- monoclinic hafnium dioxide, defect pair of a Li interstitial and N on the O site (Li_i–N_O), charge +1, spin 1/2, on the O site with 3 Hf at a mean 2.08 Å, about C1 symmetry, nucleus: Hf with 6 O at 2.05 to 2.24 Å and 1 N at 2.14 Å, 2.14 Å from the atom with the most spin: PBEsol on HSE06 geometries (remark: this charge is never the stable one; the isotropic part lacks core polarization) Hf-177 isotropic HFCC -8.75 MHz, dipolar ¹⁷⁷Hf hyperfine coupling constant T (A∥ = a_iso + 2T) 1.42 MHz